DFT results

WC-type hafnium monosulfide(11$\bar{2}$0) surface, slab thickness = 8.4 Å
functional: DFT-r2SCAN
surface formation energy: 1.99 J m⁻²

orthorhombic Ti$_{5}$Sb(010) surface (space group #65), slab thickness = 6.5 Å
functional: SCAN+rVV10
remark: doubtful: it includes the strain energy of another functional's geometry
surface formation energy: 2.39 J m⁻²

Na (space group Im-3m), (111) surface, 19.3 Å film
functional: DFT-PBEsol
surface formation energy: 0.28 J m⁻²
measured: Na (Im-3m): mean surface energy 0.28 J/m²

rhombohedral Ru$_{2}$Co$_{2}$NiAl$_{5}$(11$\bar{2}$0) surface (space group #166), slab thickness = 4.1 Å
functional: SevenNet-l3i5 (machine-learned potential)
surface formation energy: 1.89 J m⁻²

tetragonal Mg$_{2}$Ni$_{4}$C(001) surface (space group #141), slab thickness = 5.6 Å
functional: DFT-r2SCAN
surface formation energy: 1.54 J m⁻²

monoclinic Y$_{6}$SiTe$_{3}$S$_{2}$(100) surface (space group #12), slab thickness = 10.0 Å
functional: rev-vdW-DF2
remark: doubtful: it includes the strain energy of another functional's geometry
surface formation energy: 1.34 J m⁻²

cubic ScZrZn$_{2}$(110) surface (space group #225), slab thickness = 11.6 Å
functional: WC
remark: doubtful: it includes the strain energy of another functional's geometry
surface formation energy: 1.58 J m⁻²

rhombohedral FeCo$_{5}$Pd(11$\bar{2}$0) surface (space group #160), slab thickness = 6.3 Å
functional: DFT-r2SCAN
remark: doubtful: it includes the strain energy of another functional's geometry
surface formation energy: 2.12 J m⁻²

SrPtO3 (space group R-3), (11-20) surface, 11.1 Å film
functional: DFT-HSE06
remark: doubtful: it includes the strain energy of another functional's geometry
surface formation energy: 1.12 J m⁻²

triclinic Au$_{3}$Ag$_{2}$In$_{2}$(001) surface (space group #2), slab thickness = 13.2 Å
functional: MS-B86bl
remark: doubtful: it includes the strain energy of another functional's geometry
surface formation energy: 0.71 J m⁻²

ZnO2 (space group Pa-3), (001) surface, 7.3 Å film
functional: MACE-MPA-0 (machine-learned potential)
surface formation energy: 0.51 J m⁻²

cubic CuPtSb(110) surface (space group #216), slab thickness = 6.4 Å
functional: DFT-PBEsol
surface formation energy: 1.01 J m⁻²